DFT results

amorphous InGaZnO4, O atom (bonded to 1 In, 1 Ga and 2 Zn; 3.92 Å from the defect) at an O vacancy holding one H (charge -1; as H on metal; the missing O was bonded to 1 In, 1 Ga and 2 Zn; nearest metals Ga at 1.7 Å, Zn at 2.0 Å, Zn at 2.4 Å, In at 3.1 Å and Ga at 3.2 Å) | LAK on r2SCAN geometries (remark: such values missed their lab check; a learned potential made the glass; it may ionize in a larger cell; metals trap two of the electrons, and in HSE06 such forms are almost never as stable as charge +1) | ¹⁷O QCC (C_Q) 3.08 MHz
anatase polymorph of TiO2 with 1 O-site vacancy and substitution of 2 Ti by Dy per 12 formula units, lowest in energy of the arrangements tried, relaxed to σ_ij = 0, P1 space group, ideal anatase frame with a ≤ b, one domain, fixed-strain response at 0 K | DFT (PBEsol) (remark: the same calculation in r2SCAN+rVV10 missed its lab check; the anatase cell is partly reconstructed; the cell is polar, so this may be a frozen ferroelectric's response) | isotropic average of the static dielectric tensor 30.3 | static relative permittivity along the a axis 26.6 | static dielectric constant along b 33.2 | ε_c(0) 31.0
a-SiO2 slab with 4.1 surface OH per nm², inhibitor layer of FC6H4NH2 (bound by FC6H4NH2 + OH* → C6H5NF* + H2O), 1.45 nm² of surface per supercell | rev-vdW-DF2//r2SCAN+rVV10 (remark: r2SCAN+rVV10 missed its lab check on layers' densities and losses; one patch of a glass that a learned potential made; the slab has a lower form; this layer may not form) | incremental reaction energy per molecule from 0 to 0.7 molecules per nm² 0.04 eV | incremental reaction energy per molecule from 0.7 to 1.4 molecules per nm² 0.17 eV | incremental reaction energy per molecule from 1.4 to 2.1 molecules per nm² 0.10 eV | incremental reaction energy per molecule from 2.1 to 2.8 molecules per nm² 0.29 eV
bare Cu(111), reaction Ru(EtCp)2 → C14H17Ru* + H* (by C-H scission; Ru(EtCp)2 = bis(ethylcyclopentadienyl)ruthenium) at a full inhibitor layer of methanesulfonic acid (bound by MeSO3H → CH3SO3* + ½ H2; 5.4 per nm²), less one molecule per cell,, 1.48 nm² cell | r2SCAN+rVV10 (remark: the inhibitors move aside, over an unknown barrier; the reference layer relaxed to a lower form) | Bader charge on the reacting C atom in the transition state -0.21 e | Bader charge on the reacting H atom in the transition state -0.14 e
Ge(100)-(2×1):Br with one Br per dimer atom, etch step (*Ge)2GeBr2 + HF(g) → (*Ge)GeBr2F + *GeH (HF breaking the Ge-Ge back bond; once the site has reacted with 1 Br2), simulation box with 1.28 nm² in-plane area | rev-vdW-DF2//r2SCAN+rVV10 (remark: not checked against measurements; a ligand bridges two atoms, which the equation doesn't show; includes the strain of a crowded layer; other bonds change too) | E(product) − E(separated reactants) 0.08 eV
gas-phase reaction SiH3(NHtBu) → SiH3(NH2) + Me2C=CH2 | ωB97M(2)//PBE0-D3(BJ) (remark: not checked against measurements) | ΔH‡ (298 K), one step 299.3 kJ/mol
deposition of solid W from WCl6 vapor with release of 3 Cl2(g) | RPBE//rev-vdW-DF2 (remark: this method missed its lab check, putting depositions too far uphill) | electronic energy change of the reaction, ΔE 6.18 eV | Δ_rG at 200 °C, p_i = 1 bar for every gas 4.75 eV | Δ_rG at 300 °C, p_i = 1 bar for every gas 4.47 eV | Δ_rG at 400 °C, p_i = 1 bar for every gas 4.19 eV
TaSi2 in No. 180, chlorine displaced off-center from the tantalum lattice site | RPBE + defect scattering theory (remark: not checked against measurements) | isotropic average of the dilute-limit defect resistivity per at.% 65.1 μΩ cm per at.%
a-InGaZnO (In:Ga:Zn = 2:1:1), 99 O atoms, quenched, defect-free, sample ID 3 | r2SCAN meta-GGA (remark: such values missed their lab check; a learned potential made the glass) | mean absolute C_Q(¹⁷O) (all sites) 3.57 MHz | average absolute nuclear quadrupole coupling constant (C_Q) of ¹⁷O for the 45 sites with 3-fold metal coordination 4.63 MHz | average absolute nuclear quadrupole coupling constant (C_Q) of ¹⁷O for the 54 sites with 4-fold metal coordination 2.68 MHz
bare platinum(111), full inhibitor layer of pyridine (bound by pyridine → C5H4N* + ½ H2), lateral cell area 1.67 nm², 4.2 molecules per square nanometre | r2SCAN+rVV10 (remark: this method missed its lab check on layers' densities and losses) | mean reaction energy per molecule -1.31 eV | adsorption reaction energy of the weakest-bound molecule in the layer (negative = exothermic) -1.03 eV
surface reaction cyclo[C(CH3)(O)CHCHCHCH](a) → CH3C(O)CHCHCHCH(a) on the Ru(0001) facet | rev-vdW-DF2 (remark: not checked against measurements) | reaction energy E_rxn, non-interacting separate adsorbates -0.52 eV
reaction of Sn(OH)3(OSn(OH)3) with H3PO4 in water to give Sn(OH)3(OP(O)(OH)2) and Sn(OH)4, in pure water, 1 M undissociated molecules, continuum solvation only | ωB97M-V/SMD//B3LYP-D4 (remark: checked against only a few measurements) | ΔG of reaction (25 °C) -15.8 kJ/mol | ΔE_rxn (electronic) -6.9 kJ/mol
a 3-atom Ru cluster on chlorinated monoclinic HfO2(-111), with 2.3 terminal Cl and 6.9 bridging Cl per nm², lowest form found, including any reaction with the surface | r2SCAN+rVV10 (remark: this method missed its lab check; may include a change of the surface itself; it reacts with the surface, and a lower structure may well be missing) | E_b/n relative to isolated adatoms (positive = attractive) 0.53 eV | E_f/atom, referenced to the bulk metal 2.55 eV | average energy per atom needed to remove all atoms of the cluster from the surface to vacuum as free atoms 4.12 eV
reaction Ir(CH2CHCHCH2)(Cp)* → Ir(Cp)* + CH2CHCHCH2* on Ir(111) | RPBE//rev-vdW-DF2 (remark: only an estimate, as no saddle converged; the reactant is unbound in this method, so this means little) | forward activation barrier from the adsorbed reactant 1.10 eV
Mo in No. 229, substitutional Rh on the Mo site at the 1/2⟨111⟩ edge dislocation, slip vector 1/2⟨111⟩ on (110), line sense along ⟨112⟩, one defect per 7.7 Å of dislocation length | RPBE on PBEsol geometries (remark: the same calculation in r2SCAN missed its lab check in other metals) | dislocation binding energy E_b (E_b > 0 means attraction) 1.03 eV
free pair of neutral yttrium and tantalum atoms, lowest state found, positive when the dipole vector (− to +) points toward Ta | scalar-relativistic r2SCAN | dipole moment function μ(R) at R = 0.35 Å -2.50 D | dipole moment function μ(R) at R = 0.4 Å 0.08 D | dipole moment function μ(R) at R = 0.45 Å 2.36 D | dipole moment function μ(R) at R = 0.5 Å -0.88 D | dipole moment function μ(R) at R = 0.6 Å -1.66 D | dipole moment function μ(R) at R = 0.7 Å -1.45 D
CH3CH2CH* → CH3CH2C* + H* on Ni/Si-terminated NiSi(111) | harmonic transition-state theory on RPBE//rev-vdW-DF2 | log10 of the rate constant of the forward reaction in s⁻¹ at 200 °C 2.8 | log10 of the rate constant of the forward reaction in s⁻¹ at 300 °C 4.7 | log10 of the rate constant of the forward reaction in s⁻¹ at 400 °C 6.0 | log10(k_rev/s⁻¹) at 300 °C, per site at unit coverages 4.4
InP in No. 216, ordered alloy with C substituting for 1 of 8 In atoms, electrically neutral F-43m cell of In7CP8, shear loading along [11-2] on (111), fully relaxed apart from the imposed shear | RPBE (remark: not checked against measurements; earlier instabilities weren't tested) | theoretical strength in shear τ_th (first local maximum of the Cauchy stress) 2.53 GPa | critical engineering shear strain at the stress peak 21 %
Sr-doped polar orthorhombic ZrO2 (Pca2₁) with Sr on 3.12% of cation sites and charge-compensating vacancies on 1.56% of O sites, -2% biaxially strained (111) film, disorder represented by a single Zr31SrO63 SQS, concerted polarization flip via Pbcm as the oxygens pass between cations from one side of their plane to the other | DFT (PBEsol) (remark: the same calculation in r2SCAN+rVV10 missed its lab check; real films switch at far lower fields) | homogeneous-switching coercive field from the path's steepest slope, forward 14.5 MV/cm | backward-switching intrinsic E_c, from the steepest gradient of the energy–polarization path 16.8 MV/cm
Al8Mo3 in No. 12, substitutional Al on the Mo sublattice paired with a single Mo vacancy, β = 101° | r2SCAN meta-GGA (remark: this method missed its lab check on diffusion in compounds; uses lower magnetic states in which it wasn't relaxed) | effective energy of formation of the defect at 300 °C, stoichiometric crystal 3.70 eV
gaseous Ti(SH)⁺, triplet, cation of: (sulfanyl)titanium | ωB97X-D3(BJ) | stockholder (Hirshfeld) charge on Ti 1.03 e | Hirshfeld (stockholder) charge of the sulphanyl (SH) ligand -0.03 e | Hirshfeld spin on Ti 1.99 | Hirshfeld spin population on the sulfanyl ligand 0.01
gaseous SiCpH, name: (cyclopentadienyl)hydridosilicon | binary-encounter-Bethe (BEB) theory on Hartree-Fock orbitals with an ωB97M-V threshold (remark: not checked against measurements) | 10 eV total electron ionisation (EI) cross-section 0.747 Å² | 12 eV total electron ionisation (EI) cross-section 2.05 Å² | 15 eV total electron ionisation (EI) cross-section 3.80 Å² | 20 eV total electron ionisation (EI) cross-section 6.92 Å² | 30 eV total electron ionisation (EI) cross-section 11.3 Å² | 50 eV total electron ionisation (EI) cross-section 14.6 Å²
organosilica glass (SiCOH) with Si:CH3 = 3:1 (model composition Si30C10O55H30), reaction Si-O + HF → Si-F + H-O of one molecule with one Si-O bond, one scissile bond of 1.63 Å selected for a low-lying transition state, with 4 O around the target Si and 2 Si around the leaving O, whose other bond is at 127° to it | r2SCAN+rVV10 (remark: the glass is a bond-switching model) | ZPE correction to the energy of the reactant complex (relative to the isolated molecule and pristine glass) 0.07 eV | ZPE correction to the barrier measured from the separated reactants (free gas and empty glass) -0.01 eV | ZPE(products) − ZPE(free reactant molecule) − ZPE(empty glass) 0.09 eV
gaseous GeCl3(OEt), name: trichloro(ethoxy)germane | ωB97M-V//ωB97X-D3(BJ) (remark: not checked against measurements; the ion is at best metastable) | adiabatic ionization potential 10.06 eV